Hf2TiFe in Imm2
functional: r2SCAN
mean Bader basin volume (Hf): 18.4 Å³
mean Bader basin volume (Ti): 13.5 Å³
mean Bader basin volume (Fe): 20.5 Å³

La6Ru2Ga in C2/m
functional: r2SCAN
mean Bader basin volume (La): 26.9 Å³
mean Bader basin volume (Ru): 26.6 Å³
mean Bader basin volume (Ga): 39.3 Å³

Rb2TcI4Cl2 in C2/m
functional: r2SCAN+rVV10
mean Bader basin volume (Rb): 28.7 Å³
mean Bader basin volume (Tc): 14.7 Å³
mean Bader basin volume (I): 45.8 Å³
mean Bader basin volume (Cl): 31.4 Å³

lithium zinc bromide in Pnma
functional: r2SCAN
mean Bader basin volume (Li): 4.0 Å³
mean Bader basin volume (Zn): 13.7 Å³
mean Bader basin volume (Br): 37.8 Å³

Ba7Pd4Pt in Cm
functional: r2SCAN
mean Bader basin volume (Ba): 32.8 Å³
mean Bader basin volume (Pd): 42.2 Å³
mean Bader basin volume (Pt): 41.3 Å³

Ca2Pd6SiB in R-3m
functional: r2SCAN
mean Bader basin volume (Ca): 13.6 Å³
mean Bader basin volume (Pd): 20.7 Å³
mean Bader basin volume (Si): 14.2 Å³
mean Bader basin volume (B): 6.4 Å³

Ca5PaN5 in C2/m
functional: r2SCAN
mean Bader basin volume (Ca): 14.1 Å³
mean Bader basin volume (Pa): 17.2 Å³
mean Bader basin volume (N): 19.3 Å³

BiMgS2Br in C2/m
functional: r2SCAN
mean Bader basin volume (Bi): 23.2 Å³
mean Bader basin volume (Mg): 5.9 Å³
mean Bader basin volume (S): 28.4 Å³
mean Bader basin volume (Br): 34.6 Å³